DFT results

Q: What does derived from Berry phases for the Born charges (r2SCAN+U) give for Mg1 O5 V2 (space group Cmcm)?
A: The maximum principal-axis Born charge Z* for V is 3.72 e.

Task: estimate the derived from Berry phases for the Born charges (r2SCAN+U) result for O5 Ti2 V1 (space group C2/c).
Answer: maximum principal-axis Born charge Z* for V 1.49 e

Q: What does derived from Berry phases for the Born charges (r2SCAN+U) give for Fe1 Li3 O12 V4 (space group C2)?
A: The maximum principal-axis Born charge Z* for V is 6.34 e.

Q: What does derived from Berry phases for the Born charges (r2SCAN+U) give for Ni2 O9 V4 (space group Cc)?
A: The maximum principal-axis Born charge Z* for V is 8.65 e.

Task: estimate the derived from Berry phases for the Born charges (r2SCAN+U) result for Ge1 O9 V3 (space group Cc).
Answer: maximum principal-axis Born charge Z* for V 5.83 e

Q: What does derived from Berry phases for the Born charges (r2SCAN+U) give for Ba1 O9 V4 (space group P2/c)?
A: The maximum principal-axis Born charge Z* for V is 5.76 e.

Task: estimate the derived from Berry phases for the Born charges (r2SCAN+U) result for Mg4VO5 (space group C2/m).
Answer: maximum principal-axis Born charge Z* for V 1.79 e

Q: What does derived from Berry phases for the Born charges (r2SCAN+U) give for Li3 O10 V5 (space group P-1)?
A: The maximum principal-axis Born charge Z* for V is 5.72 e.

Q: What does derived from Berry phases for the Born charges (r2SCAN+U) give for Li4V7O12 (space group C2/m)?
A: The maximum principal-axis Born charge Z* for V is 4.85 e.